Simulation summary

OH-terminated amorphous SiO2 (4.1 OH nm⁻²), reaction O-H* + Ru(EtCp)2 → O-Ru(EtCp)* + EtCpH (Ru(EtCp)2 = bis(ethylcyclopentadienyl)ruthenium) at a full inhibitor layer of (dimethylamino)trimethylsilane (bound by SiMe3(NMe2) + H* → SiC3H9* + C2H7N; 2.8 per nm²), less one molecule per cell,, in-plane cell area 1.45 nm²
functional: rev-vdW-DF2//r2SCAN+rVV10
remark: not checked against measurements; one patch of a glass that a learned potential made; the slab has a lower form
ETS − E(separated reactants): 1.85 eV
activation barrier from the adsorbed state: 2.53 eV
ΔE_rxn (separated reactants → adsorbed products): 0.80 eV
ΔE, separated reactants → separated products: 2.07 eV

a-Si3N4 with 4.3 NH2/nm² and 4.3 NH/nm², reaction [C4H7O2]* + Ru(EtCp)2 → EtCp* + [C4H7O2]Ru(EtCp) (Ru(EtCp)2 = bis(ethylcyclopentadienyl)ruthenium) at a full inhibitor layer of butanoic acid (bound by nPrCOOH + NH2* → C4H7O2* + NH3; 4.3 per nm²), less one molecule per cell,, in-plane cell area 1.16 nm²
functional: r2SCAN+rVV10
remark: not checked against measurements; from a constrained structure, not a true saddle; its edge-sharing tetrahedra may be unusually reactive; one patch of a glass that a learned potential made; the slab has a lower form
ETS − E(separated reactants): 4.58 eV
activation barrier from the adsorbed state: 5.37 eV

bare W(110), reaction Hf(OiPr)4 → Hf(OiPr)3* + OiPr* (Hf(OiPr)4 = tetraisopropoxohafnium) at a full inhibitor layer of butanethiol (bound by BuSH → C4H9* + S* + ½ H2; 2.7 per nm²), 1.48 nm² cell
functional: r2SCAN+rVV10
remark: not checked against measurements; an unconfirmed saddle; the inhibitors move aside, over an unknown barrier
ETS − E(separated reactants): 0.20 eV
activation barrier from the adsorbed state: 1.19 eV
shift of the transition-state energy by the inhibitor, inhibited less uninhibited surface, each at its best site: 3.68 eV

OH-terminated amorphous Ta2O5 (4.7 OH nm⁻²), reaction O-H* + Hf(NMe2)4 → O-Hf(NMe2)3* + HNMe2 (Hf(NMe2)4 = tetrakis(dimethylamido)hafnium) at a full inhibitor layer of aniline (bound by aniline + OH* → C6H6N* + H2O; 3.9 per nm²), less one molecule per cell,, in-plane cell area 1.27 nm²
functional: HSE06-D3(BJ)//r2SCAN+rVV10
remark: not checked against measurements; from a constrained structure, not a true saddle; one patch of a glass that a learned potential made; the slab has a lower form; the top may be a constrained point on the way into the layer
ETS − E(separated reactants): -0.74 eV

pristine Cu(111), reaction [C12H28NSi]* + Hf(NMe2)4 → NMe2* + [C12H28NSi]Hf(NMe2)3* (Hf(NMe2)4 = tetrakis(dimethylamido)hafnium) at a full inhibitor layer of (dimethylamino)dimethyl(octyl)silane (bound by SiMe2(nOct)(NMe2) → SiC12H28N* + ½ H2; 1.3 per nm²), in-plane cell area 1.48 nm²
functional: optB88-vdW//r2SCAN+rVV10
remark: not checked against measurements; an unconfirmed saddle
ETS − E(separated reactants): 0.78 eV
activation barrier from the adsorbed state: 1.78 eV

OH-terminated amorphous Al2O3 (7.2 OH nm⁻²), reaction [C6H5N]H* + Mo(NtBu)2(NMe2)2 → [C6H5N]Mo(NtBu)2(NMe2)* + HNMe2 (Mo(NtBu)2(NMe2)2 = bis(tert-butylimido)bis(dimethylamido)molybdenum) at a full inhibitor layer of aniline (bound by aniline + OH* → C6H6N* + H2O; 4.5 per nm²), less one molecule per cell,, in-plane cell area 1.11 nm²
functional: optB88-vdW//r2SCAN+rVV10
remark: not checked against measurements; one patch of a glass that a learned potential made; the slab has a lower form
ETS − E(separated reactants): 1.56 eV
ΔE_rxn (separated reactants → adsorbed products): 1.17 eV
ΔE, separated reactants → separated products: 1.09 eV

amorphous ZrSiO4 network, reaction Si-O + H2O → Si-OH + H-O of one molecule with one Si-O bond, attack at Si 4-fold coordinated by O, leaving O linked to 1 Si and 2 Zr at 90° and 171° to the reacting bond, one 1.62 Å bond chosen for low product energy
functional: r2SCAN+rVV10
remark: barely checked against measurements; a learned potential made the glass; other bonds change too; probably about 0.2 eV too low, to judge by coupled cluster on molecules; the search is unsure in glasses with a metal; the attacked bond doesn't fully break; a higher saddle may lie on the way
E(TS) − E(free molecule) − E(empty glass): 0.16 eV

amorphous HfO2 with 6.7 OH per nm², reaction [C6H5S]* + HfCp(NMe2)3 → NMe2* + [C6H5S]Hf(C5H5)(NMe2)2 (HfCp(NMe2)3 = (cyclopentadienyl)tris(dimethylamido)hafnium) at a full inhibitor layer of benzenethiol (bound by PhSH + OH* → C6H5S* + H2O; 4.2 per nm²), less one molecule per cell,, 1.19 nm² cell
functional: r2SCAN+rVV10
remark: not checked against measurements; from a constrained structure, not a true saddle; one patch of a glass that a learned potential made
ETS − E(separated reactants): 0.73 eV
activation barrier from the adsorbed state: 1.63 eV

amorphous HfSiO4, reaction Hf-O + NH3 → Hf-NH2 + H-O of one molecule with one Hf-O bond, at one 2.16 Å bond picked as typical, with the attacked Hf bonded to 7 O, and the leaving O to 3 Hf at angles of 90° and 147° to the bond
functional: r2SCAN+rVV10
remark: barely checked against measurements; a learned potential made the glass; other bonds change too; probably about 0.2 eV too low, to judge by coupled cluster on molecules; the search is unsure in glasses with a metal; the attacked bond doesn't fully break
E(TS) − E(free molecule) − E(empty glass): 1.18 eV

pristine Ru(0001), reaction [C6H5N]H* + Hf(NMe2)4 → [C6H5N]Hf(NMe2)3* + HNMe2 (Hf(NMe2)4 = tetrakis(dimethylamido)hafnium) at a full inhibitor layer of aniline (bound by aniline → C6H6N* + ½ H2; 1.9 per nm²), in-plane cell area 1.57 nm²
functional: rev-vdW-DF2//r2SCAN+rVV10
remark: not checked against measurements
ETS − E(separated reactants): -0.28 eV
activation barrier from the adsorbed state: 0.60 eV
ΔE_rxn (separated reactants → adsorbed products): -1.30 eV
ΔE, separated reactants → separated products: -0.74 eV

bare TiN(100), reaction [C4H12NSi]* + Mo(NMe2)4 → NMe2* + [C4H12NSi]Mo(NMe2)3* (Mo(NMe2)4 = tetrakis(dimethylamido)molybdenum) at a full inhibitor layer of bis(dimethylamino)dimethylsilane (bound by SiMe2(NMe2)2 → SiC4H12N* + C2H6N*; 1.1 per nm²), 1.78 nm² cell
functional: rev-vdW-DF2//r2SCAN+rVV10
remark: not checked against measurements; a higher saddle may lie on the way; from a constrained structure, not a true saddle
ETS − E(separated reactants): 3.56 eV

SiOₓ (amorphous, x = 1.5, cell formula Si44O66), reaction Si-Si + HF → Si-F + H-Si of one molecule with one Si-Si bond, selected typical bond: 2.33 Å, target Si coordination: 1 O and 3 Si, leaving Si coordination: 3 O and 1 Si, angles to the bond at the leaving atom: 105°, 110°, 115°
functional: r2SCAN+rVV10
remark: barely checked against measurements; the glass is a bond-switching model; other bonds change too; probably about 0.2 eV too low, to judge by coupled cluster on molecules
E(TS) − E(free molecule) − E(empty glass): 1.11 eV
activation energy Ea from the lowest-energy pre-reaction state at the bond: 1.14 eV

amorphous SiO2 with one OH group to six Si (modelled as Si36O75H6), reaction Si-OH + NH3 → Si-NH2 + H2O of one molecule with one Si-OH bond, lowest found in a search over such bonds
functional: rev-vdW-DF2 on r2SCAN+rVV10 geometries
remark: barely checked against measurements; the glass is a bond-switching model; probably about 0.2 eV too low, to judge by coupled cluster on molecules
E(TS) − E(free molecule) − E(empty glass): 0.84 eV